DFT results

r²SCAN+rVV10 predicts that single Au atom on free-standing ML 1T-HfSe2 with a top-bottom Se vacancy pair at the shortest possible separation (as adsorbed) (remark: the spin state depends on the k-mesh) has a Hirshfeld moment of Au of 0.02 μB and a net spin moment of 1 μB. r²SCAN+rVV10 gives one Au atom on free-standing pristine monolayer 1T-PtS2 (where it lands) (remark: the spin state depends on the k-mesh) a Hirshfeld moment of Au of 0.23 μB and a net spin moment of 1 μB.